Q: What does r²SCAN + T-matrix and Boltzmann transport give for Ge on B's site in BN (space group F-43m) (charge +1, no free-carrier scattering, 1e20 defects/cm³) (remark: this method missed its lab check on dopants that give free carriers)?
A: The lattice thermal conductivity at 300 K (with only the defect's mass change) is 356 W/(m K).

Task: estimate the PBEsol (partly with r²SCAN force constants) + T-matrix and Boltzmann transport result for V_O in MgO (q = +2, n_def = 1 × 10²⁰ cm⁻³, no scattering by free carriers) (remark: the same calculation in r2SCAN missed its lab check on dopants that give free carriers; the defect's scattering is probably a little low; a lower structure may have been missed; this charge state may not be the stable one).
Answer: lattice thermal conductivity at 300 K (free paths limited by boundaries to 20 nm) 16.5 W/(m K), lattice thermal conductivity at 300 K (free paths limited by boundaries to 100 nm) 25.6 W/(m K) and lattice thermal conductivity at 300 K (free paths limited by boundaries to 1000 nm) 34.1 W/(m K)

Task: estimate the r²SCAN + T-matrix and Boltzmann transport result for a tantalum-for-gallium substitution (Ta_Ga) in GaP (uncharged, 2 unpaired e⁻) (remark: this method missed its lab check; leaves out scattering by the defect's spin or reorientation).
Answer: lattice thermal conductivity at 300 K (1e17 defects/cm³) 103 W/(m K), lattice thermal conductivity at 300 K (1e18 defects/cm³) 97.3 W/(m K), lattice thermal conductivity at 300 K (1e19 defects/cm³) 71.5 W/(m K), lattice thermal conductivity at 300 K (1e20 defects/cm³) 36.5 W/(m K) and lattice thermal conductivity at 300 K (1e21 defects/cm³) 14.6 W/(m K)

Q: What does r²SCAN + T-matrix and Boltzmann transport give for fluorine in an interstitial position (F_i) in cubic BAs (q = +1, n_def = 1 × 10²⁰ cm⁻³, no scattering by free carriers) (remark: this method missed its lab check on dopants that give free carriers; rough, as an atom is too loosely held to be harmonic; its structure depends on the supercell's size)?
A: The lattice thermal conductivity at 300 K (free paths limited by boundaries to 20 nm) is 19.3 W/(m K), the lattice thermal conductivity at 300 K (free paths limited by boundaries to 100 nm) is 53.3 W/(m K) and the lattice thermal conductivity at 300 K (free paths limited by boundaries to 1000 nm) is 110 W/(m K).